## HI on Ru/Si-terminated CsCl-type RuSi(110) precovered with 5.1 I atoms per square nanometre, supercell area of 0.97 nm²
r2SCAN+rVV10//rev-vdW-DF2 results
remark: the same calculation in rev-vdW-DF2 missed its lab check on clean surfaces
adsorption energy (negative if bound): -0.52 eV
change in adsorption energy from the clean surface (positive if weaker): 0.13 eV

## Al substituting for Co at the coincidence interface of Si-terminated CoSi2(111) with Si-terminated 3C-SiC(111), one solute atom per 1.10 nm², matched at 9:13 surface cells, rotated by 13.9°, SiC strained by 1.5% and 1.5%
DFT-PBEsol results
remark: the same calculation in r2SCAN missed its lab check; an idealized interface, with no sites tried inside the SiC; includes a transfer of charge that parted faces wouldn't have
Rice-Wang change in the work of separation per solute atom (negative if embrittling) (solute on the SiC fracture surface): -1.47 eV

## a-In2O3, O atom (bonded to 3 In; 3.59 Å from the defect) at interstitial H (charge -1; as H on metal; nearest metals In at 1.7 Å, In at 3.1 Å, In at 3.1 Å, In at 3.2 Å and In at 3.5 Å)
DFT-r2SCAN results
remark: such values missed their lab check; a learned potential made the glass; usually not the lowest form at this charge; includes a lasting rearrangement of the glass
quadrupole coupling C_Q of ¹⁷O: 5.70 MHz
field-gradient asymmetry η: 0.07

## clean GaN(0001)-2×2 with Ga adatoms, reaction SiH2Cl2(g) → SiH2Cl* + Cl* (dissociative adsorption; SiH2Cl goes to the Ga adatom and Cl to the Ga rest atom) at an adatom and the nearest rest atom (bare Ga and bare Ga), 1.05 nm² cell
RPBE//r2SCAN+rVV10 results
remark: r2SCAN+rVV10 missed its lab check on barriers
activation barrier (from the adsorbed state): 0.17 eV
transition-state energy (relative to the separated reactants): 0.51 eV
overall barrier (largest rise from any state to a later one): 0.51 eV

## bare Si0.5Ge0.5(100), with buckled dimers (p(2×2)), one impact of a neutral 15 eV Ar atom, incident along the normal, aimed at a point 0.1 Å from the highest atom, which is Ge, on a line that passes 0.09 Å from Ge at the top and 1.84 Å from Ge 1.7 Å below the top, slab at 0 K, depths below the host's highest atom, negative above it
r2SCAN molecular dynamics results
remark: one trajectory, not a mean
kinetic energy of the slab (at 1.3 fs): 0.00 eV
kinetic energy of the slab (at 8.9 fs): 0.00 eV
kinetic energy of the slab (at 16.7 fs): 0.01 eV
kinetic energy of the slab (at 24.8 fs): 0.17 eV
kinetic energy of the slab (at 32.9 fs): 3.13 eV
kinetic energy of the slab (at 46.9 fs): 12.09 eV

## amorphous oxide with a metal composition of In:Ga:Zn = 1:2:1, In atom (neighbours O at 2.09, 2.15, 2.21 and 2.32 Å; nearest metal Zn at 2.86 Å; 1.78 Å from the defect) with the most spin in its sphere at an O vacancy with one H 3.4 Å away (charge 0; as H on metal; the missing O was bonded to 1 In, 2 Ga and 1 Zn; the metals nearest to the vacant site are In at 1.8 Å, Zn at 2.0 Å, Ga at 2.5 Å, Ga at 3.2 Å and Ga at 3.3 Å)
LAK on r2SCAN geometries results
remark: a learned potential made the glass; this form is never the stable one in HSE06
net s spin on the atom (in its PAW sphere): 0.172 electrons
net p spin on the atom (in its PAW sphere): 0.114 electrons
net d spin on the atom (in its PAW sphere): -0.003 electrons

## zircon (ZrSiO4), Al–vacancy complex (Al_Si–V_O), charge +2, spin 1/2, about C1 symmetry, nucleus: O with 1 Si at 1.62 Å and 2 Zr at 2.18 to 2.28 Å, 2.45 Å from the atom with the most spin
DD-PBE0 on HSE06 geometries results
isotropic ¹⁷O hyperfine coupling a: -4.33 MHz
axial ¹⁷O hyperfine coupling b (A∥ = a + 2b): -2.39 MHz
net spin on the atom (in its Voronoi cell): 0.011 electrons

## amorphous oxide with a metal composition of In:Ga:Zn = 2:1:1, O atom (neighbours In at 2.04 Å (which has 4 O), In at 2.16 Å (5 O), In at 2.17 Å (6 O)), defect-free, melt-quenched sample 7, broadened by 1 eV, energy scale aligned to the experimental peak of ZnO
r2SCAN with half a core hole results
remark: not checked against measurements; a learned potential made the glass
peak cross-section of the O K-edge absorption (1st of 4 peaks): 0.93 Mb
peak cross-section of the O K-edge absorption (2nd of 4 peaks): 0.91 Mb
peak cross-section of the O K-edge absorption (3rd of 4 peaks): 0.70 Mb
peak cross-section of the O K-edge absorption (4th of 4 peaks): 0.49 Mb

## α-Al2O3 (R-3c), Cl on O's site next to Cl on O's site, charge +1, spin 1/2, about C1 symmetry, nucleus: Al with 6 O at 1.93 to 2.01 Å, 2.63 Å from the atom with the most spin
DFT-HSE06 results
remark: this charge is never the stable one; the isotropic part lacks core polarization
principal ²⁷Al hyperfine value (smallest in size): 224 MHz
principal ²⁷Al hyperfine value (middle in size): 224 MHz
principal ²⁷Al hyperfine value (largest in size): 272 MHz

## (111) face of bare platinum, ordered monolayer of the sulfonic acid C10H5F17O3S (R-SO3H → RSO3* + ½ H2, R = 1H,1H,2H,2H-perfluorodecyl), molecules packed at 3.75 per nm², 1 to a cell
r2SCAN+rVV10 on rev-vdW-DF2 geometries results
remark: not checked against measurements; includes a rearrangement of the surface
reaction energy per molecule (from the uncoated surface and the gas, negative if favourable): -1.67 eV

## vapor-phase conversion of WH3(O)F and AlH3 into WH4(O) and AlH2F by exchange of ligands
PW6B95-D3(BJ)//ωB97X-D3(BJ) results
remark: not checked against measurements
reaction enthalpy at 298 K: 10.0 kJ/mol

## alpha-quartz SiO2 (P3221), N on O's site next to interstitial Li, net spin 1 μB at charge -1 and 0 μB at charge -2, in a metastable form at charge -2
DFT-r2SCAN results
remark: one charge is never the lowest (negative U); the pair isn't bound at some charges; such energies were too low in their lab check
vertical photoionization energy (electron release from charge -2): 2.49 eV
vertical emission energy if radiative (hole capture at charge -2): 4.12 eV

## hydrolysis of the Si–N bond in the SiCN cluster model Si(NH2)3-N(CH3)SiH3 by H2O in aqueous solution, neat H₂O, 3 added explicit H₂O, associative route other than the lowest-lying one located
ωB97M-V/C-PCM//B3LYP-D4 results
remark: this method missed its lab check; ωB97M-V's Si-N barriers are far below those from measured etch rates
Gibbs energy barrier at 25 °C (largest rise from the reactants or any minimum reached first): 90.4 kJ/mol

## HF attack on a SiF3-OSiH3 cluster representing SiO2 with Si–O bond rupture in aqueous medium, explicit solvation by 2 further H2O, 1 mol dm⁻³ etchant, by an associative mechanism
ωB97M-V/C-PCM//B3LYP-D4 results
remark: this method missed its lab check
Gibbs energy of the product complex relative to the separated reactants (25 °C): 22.4 kJ/mol

## gaseous ZrCl(OMe), name: chloro(methoxo)zirconium
G0W0@ωB97X-D3(BJ)//ωB97X-D3(BJ) results
remark: not checked against measurements; a ground state's spin is unsure
binding energy of occupied level 1 (counted from the highest, with levels of like energy grouped): 6.9 eV
binding energy of occupied level 2 (counted from the highest, with levels of like energy grouped): 7.1 eV
binding energy of occupied level 3 (counted from the highest, with levels of like energy grouped): 11.2 eV
binding energy of occupied level 4 (counted from the highest, with levels of like energy grouped): 11.5 eV
binding energy of occupied level 5 (counted from the highest, with levels of like energy grouped): 11.5 eV
binding energy of occupied level 6 (counted from the highest, with levels of like energy grouped): 12.1 eV

## amorphous Al2O3 on amorphous InGaZnO4, Zn atom (bonded to 4 O at 1.94 to 2.05 Å; 2.9 Å from the defect's centre; 0.3 Å into the amorphous InGaZnO4 from the interface) at C on O's site with added H (charge +7; 2.8 Å into the amorphous InGaZnO4 from the interface) in a stack
r2SCAN ΔSCF on HSE06 geometries results
remark: atoms' shifts narrowly missed their lab check; one small model of the interface; includes a wider rearrangement of the stack; an unsure alignment; atoms move off their sites
core-level Zn 2p binding-energy shift (relative to the same atom without the defect): 2.38 eV

## cubic rocksalt (B1) AlN with beryllium and zirconium substituting 25% and 25% of the cations, respectively, zero pressure, one Al24Be12Zr12N48 SQS
r2SCAN+rVV10 results
effective coordination number of N: 4.0
mean bond length of N: 1.948 Å

## the product complex of the gas-phase ligand exchange Ru(CH3)2Cl2 + Al(CH3)3 → Ru(CH3)3Cl + Al(CH3)2Cl, triplet
ωB97X-D3(BJ) results
Al-Cl distance (bond that the reaction forms): 2.27 Å
Al-Cl Mayer bond order (bond that the reaction forms): 0.64

## wet-etch step in which HF in water breaks the Si–Si bond of the SiH3-SiH3 model of silicon, explicit solvation by 2 further H2O, 1 mol dm⁻³ etchant, by an associative mechanism
LC-ωPBE-D3(BJ)/SMD//B3LYP-D4 results
remark: this method missed its lab check; the change with temperature is unreliable
log10 of the Eyring rate per bond in s⁻¹ (80 °C, 1 mol/L of etchant): -6.7

## InAl3P4 (P-43m), interstitial Ru, an ordered alloy
DFT-HSE06 results
remark: a lower state may be missing; a charge may not be stable; this method missed its lab check
lowest stable charge: -2 e

## rock-salt SrO with 1 Be for Sr in 16 formula units, stress-free, space group R3m
DFT-PBEsol results
remark: not checked against measurements
computed band gap: 3.3 eV

## N(Si)2 dangling-bond defect near the Si(001)/Si3N4 interface, 0.0 Å into the Si from interface 2, total charge -1, reaction: N-H + H in a bond of the channel → bare N + H2
HISS results
remark: one path at one site in one model; the bonds that change differ from those named; not checked against measurements
forward barrier: 1.35 eV

## polar orthorhombic (Pca21) Hf0.75Zr0.25O2 with Gd on 12.5% of the cation sites and compensating vacancies on 3.12% of the O sites, stress-free, one quasi-random Hf21Zr7Gd4O62 cell
DFT-HSE06 results
remark: not checked against measurements
mean optical permittivity: 4.37

## Cl elimination from adsorbed Nb(CH3)3Cl2 to adsorbed Nb(CH3)3Cl on Si-terminated NbSi2(10-12) already carrying 7.8 Cl/nm², supercell area of 1.53 nm²
rev-vdW-DF2 results
remark: this method missed its lab check on clean surfaces' barriers; the surface itself rearranges; an adsorbed state may be short-lived; the layer has a lower arrangement that the search missed; the layer rearranges into a higher form than its reference, and a lower one may exist
activation barrier from the adsorbed reactant: 3.35 eV

## amorphous oxide with a metal composition of In:Ga:Zn = 1:3:6, O atom (bonded to 2 Ga and 1 Zn; 3.68 Å from the defect) at interstitial H (charge +1; as a hydroxyl; nearest metals Zn at 2.4 Å, Zn at 2.4 Å, Zn at 2.5 Å, In at 2.8 Å and Ga at 2.8 Å)
LAK on r2SCAN geometries results
remark: such values missed their lab check; a learned potential made the glass; includes a lasting rearrangement of the glass
quadrupole coupling C_Q of ¹⁷O: 4.23 MHz

## amorphous oxide with a metal composition of In:Ga:Zn = 2:1:2, 11 O atoms (those within 4 Å of the defect) at interstitial H (charge -1; as H on metal; nearest metals In at 1.8 Å, Zn at 1.9 Å, Ga at 2.7 Å, Zn at 2.8 Å and In at 3.6 Å)
DFT-r2SCAN results
remark: not checked against measurements; a learned potential made the glass; usually not the lowest form at this charge; includes a lasting rearrangement of the glass; without the cell's charged background, about 0.2 eV higher per unit of positive charge
mean initial-state O 1s binding-energy shift (relative to the same atoms without the defect): 0.00 eV

## Si(100)-(2×1) with one Br on each dimer atom and adsorbed PH3, molecularly adsorbed at 0.85 per nm²
r2SCAN+rVV10 results
remark: not checked against measurements
adsorption energy (negative if bound): -0.17 eV

## wurtzite AlN (P63mc), Sc on Al's site next to interstitial N, charge 0, spin 1/2, about Cs symmetry, nucleus: N with 4 Al at 1.87 to 1.91 Å, 3.01 Å from the atom with the most spin, mean of 2 alike
DFT-HSE06 results
net p spin on the atom (in its PAW sphere): 0.007 electrons

## PdSi (No. 62), freestanding 1.38 nm thick membrane with (010) surface orientation, made, 8-atomic-layer film with current flowing along [001] at 300 K
DFT-r2SCAN results
remark: not checked against measurements
ballistic conductance per width: 5.34 G₀/nm
ballistic conductance per cross-sectional area: 0.300 ×10¹⁵ S/m²
ratio to the bulk's ballistic conductance per area: 0.656
ratio to the bulk's conductivity (at the same constant relaxation time): 0.352

## TiSi2 (No. 63), carbon trapped by the silicon vacancy, lowest in energy of the symmetry-distinct Si sites, C coordination: 2 Si + 2 Ti, incl. vacancy formation relative to elemental Si, CH4 reacting to give trapped C and free H2
RPBE on rescaled r2SCAN geometries results
remark: not checked against measurements
solution energy (without zero-point energy): 3.43 eV
solution energy (with zero-point energy from r2SCAN): 2.85 eV

## amorphous indium-gallium oxide (2:1 In:Ga), O atom (bonded to 3 In and 1 Ga; 2.95 Å from the defect) at an O vacancy with one H 2.8 Å away (charge -1; as H on metal; the missing O was bonded to 2 In and 2 Ga; the metals nearest to the vacant site are In at 1.8 Å, Ga at 1.9 Å, In at 2.2 Å, Ga at 2.5 Å and Ga at 3.6 Å)
LAK on r2SCAN geometries results
remark: such values missed their lab check; a learned potential made the glass; metals trap two of the electrons, and in HSE06 such forms are almost never as stable as charge +1; includes a lasting rearrangement of the glass
quadrupole coupling C_Q of ¹⁷O: 1.51 MHz

## C (No. 227), C interstitial, charge state +1, D2 point group, close to D2d
HSE06 at r2SCAN's lattice results
bond length C-C (the shortest at the defect): 1.280 Å